Q: What does BEEF-vdW give for neutral Ar in an interstitial position in rock-salt PbSe (supercell of 32 atoms)?
A: The computed widest gap in the density of states around E_F is 0.606 eV and the computed HOMO-LUMO energy gap ΔE_HL is 0.606 eV.
In the lab, undoped PbSe (NaCl type, Fm-3m) shows a band gap of 0.26 eV (at L).

Q: What does r²SCAN give for the tetragonal MgPt5Al2(100) surface (I4/mmm) (10.0 Å thick layer)?
A: The mean density of states in a window of roughly ±0.2 eV centred on E_F is 0.428 states/eV per atom.

Q: What does EAM (force field) give for the rhombohedral Ag3Cu2Al2(11-20) surface (R3m) (4.2 Å thick layer)?
A: The surface energy σ is 1.29 J/m2.

Q: What does LDA give for hexagonal Ti3Ir2NiGa3 (P-62m)?
A: The volume per atom is 14.0 Å^3/atom.

Q: What does GGA-PBEsol give for the (010) surface of Ba2AuCu (Amm2) (9.1 Å film)?
A: The electron work function is 2.74 eV.

Q: What does HSE give for the (100) surface of YScIn2N4 (I-4m2) (11.8 Å film)?
A: The computed minimum direct band gap is 2.110 eV.

Q: What does GGA-PBEsol give for cubic Al3GaAs4 (P-43m)?
A: The volume per atom is 22.9 Å^3/atom.

Q: What does WC give for the tetragonal YZr4N4(001) surface (I4/m) (4.5 Å thick layer)?
A: The electron work function is 2.00 eV.

Task: estimate the MS0 result for the (100) surface of ZrNb2N (P4/nmm) (4.9 Å film) (remark: doubtful: it includes the strain energy of another functional's geometry).
Answer: surface energy σ 2.34 J/m2

Task: estimate the GAM result for the hexagonal SrCuBi(11-20) surface (P63/mmc) (6.9 Å thick layer) (remark: doubtful: it includes the strain energy of another functional's geometry).
Answer: surface energy σ 0.51 J/m2

Task: estimate the HISS result for the orthorhombic CaAg2SiSe4(100) surface (I222) (10.6 Å thick layer).
Answer: ionization energy 6.08 eV

Task: estimate the HSE result for the monoclinic Hf2CuGe(110) surface (P21/m) (9.0 Å thick layer).
Answer: computed electronic band gap 0.00 eV

Q: What does LDA give for the triclinic Au2GeBi2(010) surface (P-1) (18.0 Å thick layer) (remark: doubtful: it includes the strain energy of another functional's geometry)?
A: The surface energy σ is 0.85 J/m2.

Q: What does r²SCAN give for tetragonal Li2BaSiTe4 (I-42m)?
A: The lattice constant a is 7.564 Å and the unit-cell parameter c is 8.921 Å.

Task: estimate the SOGGA result for NaCd4As3 (R-3m).
Answer: mean density of states in a window of roughly ±0.2 eV centred on E_F 0.041 states/eV per atom

Q: What does PET-MAD-S 1.6 (machine-learned potential) give for tetragonal Pd2In3 (P4/mbm)?
A: The volume per atom is 19.4 Å^3/atom.

Q: What does LDA give for rhombohedral PbAt2 (R-3m)?
A: The effective mass of electrons is 0.19 mₑ.

Task: estimate the r2SCAN+SOC result for the tetragonal Sc4HfRu(110) surface (P4/mmm) (9.0 Å thick layer).
Answer: mean density of states in a window of roughly ±0.2 eV centred on E_F 1.157 states/eV per atom

Task: estimate the LDA result for the orthorhombic Sn2Se3(010) surface (Pnma) (8.0 Å thick layer) (remark: doubtful: the cells may differ in a second way, such as a distortion that only some of them made, so their differences needn't come from the stated change).
Answer: ionization energy 5.72 eV

Q: What does GGA-PBEsol give for the (101) surface of Ba3Lu2O6 (I4/mmm) (4.2 Å film)?
A: The surface energy σ is 0.68 J/m2.

Task: estimate the HISS result for La4Co3NiO10 (P-1).
Answer: net magnetization 0.39 μB/atom

Task: estimate the PET-MAD-S 1.6 (machine-learned potential) result for a K substitutional on Ba (next to 2 Ag and 10 Ga) in orthorhombic Ba2AgGa3 (Fmmm) (sublattice concentration 1/8).
Answer: energy of substitution 1.37 eV

Q: What does HISS give for rhombohedral WAu9Sn2 (R3) (dopants far apart) (remark: doubtful: it includes the strain energy of another functional's geometry)?
A: The pair interaction energy (negative = attractive) is -0.633 eV.

Q: What does r²SCAN give for the (100) surface of CaCo2B2N (I4/mmm) (3.4 Å film)?
A: The mean density of states in a window of roughly ±0.2 eV centred on E_F is 0.462 states/eV per atom, the spin polarization near E_F is -6.31 % and the maximum local spin moment is 1.326 μ_B.

Task: estimate the HSE result for the (11-20) surface of Sr2AsCl (R-3m) (11.1 Å film).
Answer: computed minimum direct band gap 1.359 eV

Q: What does HSE03 give for the tetragonal AgCd2AlS4(100) surface (I-42m) (11.5 Å thick layer)?
A: The ionization energy is 6.84 eV.

Q: What does GGA-PBEsol give for a sheet of Hf3TiS4Se4?
A: The EA is 5.41 eV.

Q: What does r2SCAN+SOC give for the tetragonal SrMgAu5(100) surface (I-4m2) (14.3 Å thick layer) (remark: doubtful: it includes the strain energy of another functional's geometry)?
A: The surface energy σ is 0.99 J/m2.

Q: What does HSE give for a Lu substitutional on Sc in tetragonal Sc2HfRh9 (P4/mmm) (sublattice concentration 1/8)?
A: The mean density of states in a window of roughly ±0.4 eV centred on E_F is 0.591 states/eV per atom.

Q: What does r²SCAN give for orthorhombic Sc2ZrNiCu2Al2Ga (Amm2)?
A: The volume per atom is 16.1 Å^3/atom.

Q: What does LDA give for orthorhombic Ta2InSe2S2 (Imm2)?
A: The mean density of states in a window of roughly ±0.2 eV centred on E_F is 0.384 states/eV per atom.

Task: estimate the r²SCAN result for a P substitutional on O in cubic SnO2 (Pa-3) (sublattice concentration 1/16).
Answer: energy of substitution 6.19 eV